| crystal | space group | functional | remark | theoretical Eg [eV] | experiment |
|---|---|---|---|---|---|
| Dy9Pr6H4O15F11 | Cm, No. 8 | HSE06 | 4f levels left out | 4.99 | - |
| ScAgBaTe3 | Cmcm, No. 63 | HSE06 | - | 1.04 | - |
| germanium diselenide | P2_1/c, No. 14 | DD-RSH-CAM with spin-orbit coupling | - | 2.60 | GeSe2 (amorphous): optical gap = 2.2 eV (optical absorption) |
| Ga10Mg3Ge3P16 | P-43n, No. 218 | HSE06 | - | 2.30 | - |